First-principles data

Formula & Functional & Remark & Thermochemical threshold energy at 0 K [eV] \\
\hline
electron-attachment-induced N$_2$ loss from gas-phase W(CO)$_3$(N$_2$) giving W(CO)$_3$⁻ & CCSD(T)//ωB97X-D3(BJ) & not checked against measurements & -0.95 \\